Simulation summary

Task: estimate the r2SCAN ΔSCF on r2SCAN+rVV10 geometries result for a surface Zr atom (bonded to 6 O, and to I of the adsorbate; 1.8 Å below the adsorbate-free surface's top heavy atom; one of 2 alike) beside reacted SiH2I2 (split into SiH2 (on O and Zr), I (on Zr) and I (with no bond to the surface)) on hydroxylated (1̄11) surface of monoclinic ZrO₂ with 4.5 bridging OH groups per nm² (coverage = 0.75/nm2) (remark: its lab check passed, but had no case like this; other products may be lower; less sure for a transition metal in a compound).
Answer: Zr 3d5/2 core-level shift with respect to the substrate line 0.17 eV, initial-state Zr 3d5/2 chemical shift referenced to the substrate signal 0.23 eV and final-state (screening) contribution to the Zr 3d5/2 binding energy shift from the substrate line -0.06 eV

Task: estimate the r2SCAN ΔSCF on r2SCAN+rVV10 geometries result for a Zr atom (bonded to 4 Cl, and to 2 Si of the surface) of intact adsorbed ZrCl4 on p(2×2) asymmetric-dimer reconstruction of clean Si(100) (coverage = 0.85/nm2) (remark: not checked against measurements; partly dissociated, with a bond stretched by over 18%; at best metastable, as a reacted form is lower; less sure, as electrons probably drifted into a level that the hole pulls down; less sure for a transition metal in a compound).
Answer: XPS chemical shift of Zr 3d5/2 vs. Zr bonded to 4 Cl in ZrCl₄(g) -3.47 eV and core-hole screening part of the Zr 3d5/2 CLS relative to Zr coordinated to 4 Cl in an isolated ZrCl₄ molecule -2.82 eV

Task: estimate the HSE06 ΔSCF on r2SCAN+rVV10 geometries result for a Zr atom (bonded to 4 Cl, and to 2 O of the surface) of intact adsorbed ZrCl4 on a-SiO₂ (4.1 Si-CH₃/nm²) (coverage = 0.69/nm2) (remark: not checked against measurements; one small patch, and a learned potential made the glass; at best metastable, as a reacted form is lower; less sure for a transition metal in a compound).
Answer: XPS chemical shift of Zr 3d5/2 vs. Zr bonded to 4 Cl in ZrCl₄(g) -1.94 eV

Q: What does PBEsol ΔSCF on r2SCAN+rVV10 geometries give for a Zr atom (bonded to 4 F, and to 3 O of the surface) of intact adsorbed ZrF4 on (0001)-oriented α-Al₂O₃ with its surface hydroxylated to 15.3 bridging OH per nm² (coverage = 0.73/nm2) (remark: not checked against measurements; less sure for a transition metal in a compound)?
A: The XPS chemical shift of Zr 3d5/2 vs. Zr bonded to 4 F in ZrF₄(g) is -4.20 eV.

Task: estimate the r2SCAN ΔSCF on r2SCAN+rVV10 geometries result for a Zr atom (bonded to 3 N and 5 C) of intact adsorbed ZrCp(NMe2)3 on hydroxylated monoclinic HfO₂ (1̄11) facet with 2.3 terminal OH and 2.3 μ-OH groups per nm² (coverage = 0.76/nm2) (remark: not checked against measurements; less sure for a transition metal in a compound).
Answer: core-level Zr 3d5/2 binding-energy shift (relative to Zr bonded to 3 N and 5 C in gaseous ZrCp(NMe2)3) 0.72 eV, initial-state part of the Zr 3d5/2 shift (relative to Zr bonded to 3 N and 5 C in gaseous ZrCp(NMe2)3) 1.59 eV and final-state (screening) part of the Zr 3d5/2 shift (relative to Zr bonded to 3 N and 5 C in gaseous ZrCp(NMe2)3) -0.87 eV

Q: What does RPBE ΔSCF on r2SCAN+rVV10 geometries give for a Zr atom (bonded to 4 Cl, and to O and Ru of the surface) of intact adsorbed ZrCl4 on Ru(0001), with a quarter layer of O in hcp hollows (2×2) (coverage 0.99 per nm²) (remark: not checked against measurements; less sure for a transition metal in a compound)?
A: The EB(Zr 3d5/2) + Φ(adsorbate-free surface) − EB(Zr 3d5/2 of Zr bonded to 4 Cl in gas-phase ZrCl₄) is -3.24 eV.

Task: estimate the r2SCAN ΔSCF on r2SCAN+rVV10 geometries result for a Zr atom (bonded to 4 Cl, and to Ru of the surface) of intact adsorbed ZrCl4 on bare (110) face of RuAl (coverage = 1.00/nm2) (remark: not checked against measurements; less sure for a transition metal in a compound).
Answer: EB(Zr 3d5/2) + Φ(adsorbate-free surface) − EB(Zr 3d5/2 of Zr bonded to 4 Cl in gas-phase ZrCl₄) -4.40 eV, zirconium 3d5/2 chemical shift (initial-state part, relative to zirconium bonded to 4 Cl in ZrCl₄ vapour, after adding the work function of the surface without adsorbates) -1.28 eV and core-hole screening part of ΔEB(Zr 3d5/2) relative to Zr coordinated by 4 Cl in ZrCl₄(g), with the adsorbate-free work function Φ added -3.12 eV

Task: estimate the r2SCAN ΔSCF on r2SCAN+rVV10 geometries result for a Zr atom (bonded to 4 N, and to O of the surface) of intact adsorbed Zr(NMe2)4 on a-InGaZnO₄ functionalized with OH at 6.9 groups/nm² (coverage = 0.86/nm2) (remark: not checked against measurements; one small patch, and a learned potential made the glass; the surface is metastable, as it has a lower form; at best metastable, as a reacted form is lower; less sure for a transition metal in a compound).
Answer: core-level Zr 3d5/2 binding-energy shift (relative to Zr bonded to 4 N in gaseous Zr(NMe2)4) 0.23 eV, initial-state part of the Zr 3d5/2 shift (relative to Zr bonded to 4 N in gaseous Zr(NMe2)4) 1.10 eV and final-state (screening) part of the Zr 3d5/2 shift (relative to Zr bonded to 4 N in gaseous Zr(NMe2)4) -0.87 eV